formula & system & functional & remark & result \\
\hline
gaseous YCp & name: (cyclopentadienyl)yttrium & G0W0@ωB97X-D3(BJ)//ωB97X-D3(BJ) & not checked against measurements; a ground state's spin is unsure & binding energy of the occupied level numbered 7 from the HOMO, degenerate sets counted once 18.3 eV; binding energy of the occupied level numbered 8 from the HOMO, degenerate sets counted once 22.8 eV; binding energy of the occupied level numbered 9 from the HOMO, degenerate sets counted once 27.1 eV; binding energy of the occupied level numbered 10 from the HOMO, degenerate sets counted once 33.2 eV \\
gaseous Hf(NMe2)3(OSiH3) & name: tris(dimethylamido)(siloxo)hafnium & G0W0@ωB97X-D3(BJ)//ωB97X-D3(BJ) & not checked against measurements & binding energy of the occupied level numbered 7 from the HOMO, degenerate sets counted once 13.9 eV; binding energy of the occupied level numbered 8 from the HOMO, degenerate sets counted once 15.0 eV; binding energy of the occupied level numbered 9 from the HOMO, degenerate sets counted once 15.4 eV; binding energy of the occupied level numbered 10 from the HOMO, degenerate sets counted once 15.9 eV; binding energy of the occupied level numbered 11 from the HOMO, degenerate sets counted once 17.6 eV; binding energy of the occupied level numbered 12 from the HOMO, degenerate sets counted once 19.8 eV \\
gaseous TaOCl & name: chlorooxotantalum & G0W0@ωB97X-D3(BJ)//ωB97X-D3(BJ) & not checked against measurements; a ground state's spin is unsure; spin-contaminated; lacks the spin-orbit correction & binding energy of the occupied level numbered 7 from the HOMO, degenerate sets counted once 25.1 eV; binding energy of the occupied level numbered 8 from the HOMO, degenerate sets counted once 27.9 eV \\
gaseous ScBr3 & name: scandium tribromide & G0W0@ωB97X-D3(BJ)//ωB97X-D3(BJ) & not checked against measurements & binding energy of the occupied level numbered 7 from the HOMO, degenerate sets counted once 24.0 eV \\
gaseous AlCl(NHtBu) & name: (tert-butylamido)chloroaluminium & G0W0@ωB97X-D3(BJ)//ωB97X-D3(BJ) & not checked against measurements & binding energy of the occupied level numbered 7 from the HOMO, degenerate sets counted once 12.7 eV; binding energy of the occupied level numbered 8 from the HOMO, degenerate sets counted once 13.4 eV; binding energy of the occupied level numbered 9 from the HOMO, degenerate sets counted once 13.5 eV; binding energy of the occupied level numbered 10 from the HOMO, degenerate sets counted once 13.8 eV; binding energy of the occupied level numbered 11 from the HOMO, degenerate sets counted once 14.1 eV; binding energy of the occupied level numbered 12 from the HOMO, degenerate sets counted once 14.7 eV \\
gaseous MoO2(NH2) & name: amidodioxomolybdenum & G0W0@ωB97X-D3(BJ)//ωB97X-D3(BJ) & not checked against measurements & binding energy of the occupied level numbered 7 from the HOMO, degenerate sets counted once 13.4 eV; binding energy of the occupied level numbered 8 from the HOMO, degenerate sets counted once 13.7 eV; binding energy of the occupied level numbered 9 from the HOMO, degenerate sets counted once 14.0 eV; binding energy of the occupied level numbered 10 from the HOMO, degenerate sets counted once 15.5 eV; binding energy of the occupied level numbered 11 from the HOMO, degenerate sets counted once 17.7 eV; binding energy of the occupied level numbered 12 from the HOMO, degenerate sets counted once 27.2 eV \\
gaseous Zr(OEt)4 & name: tetraethoxozirconium & G0W0@ωB97X-D3(BJ)//ωB97X-D3(BJ) & not checked against measurements & binding energy of the occupied level numbered 7 from the HOMO, degenerate sets counted once 14.1 eV; binding energy of the occupied level numbered 8 from the HOMO, degenerate sets counted once 15.4 eV; binding energy of the occupied level numbered 9 from the HOMO, degenerate sets counted once 15.7 eV; binding energy of the occupied level numbered 10 from the HOMO, degenerate sets counted once 15.7 eV; binding energy of the occupied level numbered 11 from the HOMO, degenerate sets counted once 15.9 eV; binding energy of the occupied level numbered 12 from the HOMO, degenerate sets counted once 20.0 eV \\
gaseous Cu(acac)(OH2) & name: (acetylacetonato)(aqua)copper & G0W0@ωB97X-D3(BJ)//ωB97X-D3(BJ) & not checked against measurements & binding energy of the occupied level numbered 7 from the HOMO, degenerate sets counted once 12.0 eV; binding energy of the occupied level numbered 8 from the HOMO, degenerate sets counted once 12.6 eV; binding energy of the occupied level numbered 9 from the HOMO, degenerate sets counted once 13.3 eV; binding energy of the occupied level numbered 10 from the HOMO, degenerate sets counted once 13.3 eV; binding energy of the occupied level numbered 11 from the HOMO, degenerate sets counted once 14.0 eV; binding energy of the occupied level numbered 12 from the HOMO, degenerate sets counted once 14.2 eV \\
gaseous SiClBr2 & name: dibromochlorosilyl radical & G0W0@ωB97X-D3(BJ)//ωB97X-D3(BJ) & not checked against measurements & binding energy of the occupied level numbered 7 from the HOMO, degenerate sets counted once 12.4 eV; binding energy of the occupied level numbered 8 from the HOMO, degenerate sets counted once 13.0 eV; binding energy of the occupied level numbered 9 from the HOMO, degenerate sets counted once 13.4 eV; binding energy of the occupied level numbered 10 from the HOMO, degenerate sets counted once 14.0 eV; binding energy of the occupied level numbered 11 from the HOMO, degenerate sets counted once 14.1 eV; binding energy of the occupied level numbered 12 from the HOMO, degenerate sets counted once 14.4 eV \\
gaseous V(OH)2 & name: dihydroxovanadium & G0W0@ωB97X-D3(BJ)//ωB97X-D3(BJ) & not checked against measurements & binding energy of the occupied level numbered 7 from the HOMO, degenerate sets counted once 29.9 eV \\
gaseous NFBr2 & name: dibromofluoroamine & G0W0@ωB97X-D3(BJ)//ωB97X-D3(BJ) & - & binding energy of the occupied level numbered 7 from the HOMO, degenerate sets counted once 17.2 eV; binding energy of the occupied level numbered 8 from the HOMO, degenerate sets counted once 17.6 eV; binding energy of the occupied level numbered 9 from the HOMO, degenerate sets counted once 18.1 eV \\
gaseous SiH3(NC4H8) & name: (pyrrolidino)silane & G0W0@ωB97X-D3(BJ)//ωB97X-D3(BJ) & - & binding energy of the occupied level numbered 7 from the HOMO, degenerate sets counted once 12.7 eV; binding energy of the occupied level numbered 8 from the HOMO, degenerate sets counted once 13.5 eV; binding energy of the occupied level numbered 9 from the HOMO, degenerate sets counted once 14.3 eV; binding energy of the occupied level numbered 10 from the HOMO, degenerate sets counted once 15.1 eV; binding energy of the occupied level numbered 11 from the HOMO, degenerate sets counted once 15.8 eV; binding energy of the occupied level numbered 12 from the HOMO, degenerate sets counted once 16.6 eV \\
gaseous SbOF2 & name: difluorooxoantimony & G0W0@ωB97X-D3(BJ)//ωB97X-D3(BJ) & not checked against measurements & binding energy of the occupied level numbered 7 from the HOMO, degenerate sets counted once 14.8 eV; binding energy of the occupied level numbered 8 from the HOMO, degenerate sets counted once 15.2 eV; binding energy of the occupied level numbered 9 from the HOMO, degenerate sets counted once 15.9 eV; binding energy of the occupied level numbered 10 from the HOMO, degenerate sets counted once 16.2 eV; binding energy of the occupied level numbered 11 from the HOMO, degenerate sets counted once 16.5 eV; binding energy of the occupied level numbered 12 from the HOMO, degenerate sets counted once 19.5 eV \\
gaseous SiH2ClI & name: chloroiodosilane & G0W0@ωB97X-D3(BJ)//ωB97X-D3(BJ) & - & binding energy of the occupied level numbered 7 from the HOMO, degenerate sets counted once 18.1 eV \\
gaseous GeH3(NHtBu) & name: (tert-butylamino)germane & G0W0@ωB97X-D3(BJ)//ωB97X-D3(BJ) & - & binding energy of the occupied level numbered 7 from the HOMO, degenerate sets counted once 13.2 eV; binding energy of the occupied level numbered 8 from the HOMO, degenerate sets counted once 13.3 eV; binding energy of the occupied level numbered 9 from the HOMO, degenerate sets counted once 14.0 eV; binding energy of the occupied level numbered 10 from the HOMO, degenerate sets counted once 14.3 eV; binding energy of the occupied level numbered 11 from the HOMO, degenerate sets counted once 15.3 eV; binding energy of the occupied level numbered 12 from the HOMO, degenerate sets counted once 16.1 eV \\
gaseous CF2BrCF2Br & name: 1,2-dibromotetrafluoroethane & G0W0@ωB97X-D3(BJ)//ωB97X-D3(BJ) & - & binding energy of the occupied level numbered 7 from the HOMO, degenerate sets counted once 15.7 eV; binding energy of the occupied level numbered 8 from the HOMO, degenerate sets counted once 15.9 eV; binding energy of the occupied level numbered 9 from the HOMO, degenerate sets counted once 16.3 eV; binding energy of the occupied level numbered 10 from the HOMO, degenerate sets counted once 16.9 eV; binding energy of the occupied level numbered 11 from the HOMO, degenerate sets counted once 17.5 eV; binding energy of the occupied level numbered 12 from the HOMO, degenerate sets counted once 18.7 eV \\
gaseous TiCl2(NEt2) & name: dichloro(diethylamido)titanium & G0W0@ωB97X-D3(BJ)//ωB97X-D3(BJ) & not checked against measurements & binding energy of the occupied level numbered 7 from the HOMO, degenerate sets counted once 12.7 eV; binding energy of the occupied level numbered 8 from the HOMO, degenerate sets counted once 12.8 eV; binding energy of the occupied level numbered 9 from the HOMO, degenerate sets counted once 12.9 eV; binding energy of the occupied level numbered 10 from the HOMO, degenerate sets counted once 13.2 eV; binding energy of the occupied level numbered 11 from the HOMO, degenerate sets counted once 13.6 eV; binding energy of the occupied level numbered 12 from the HOMO, degenerate sets counted once 14.0 eV \\
gaseous Co(PF3)2 & name: bis(trifluorophosphine)cobalt & G0W0@ωB97X-D3(BJ)//ωB97X-D3(BJ) & not checked against measurements & binding energy of the occupied level numbered 7 from the HOMO, degenerate sets counted once 8.7 eV; binding energy of the occupied level numbered 8 from the HOMO, degenerate sets counted once 8.8 eV; binding energy of the occupied level numbered 9 from the HOMO, degenerate sets counted once 9.5 eV; binding energy of the occupied level numbered 10 from the HOMO, degenerate sets counted once 12.5 eV; binding energy of the occupied level numbered 11 from the HOMO, degenerate sets counted once 13.8 eV; binding energy of the occupied level numbered 12 from the HOMO, degenerate sets counted once 13.9 eV \\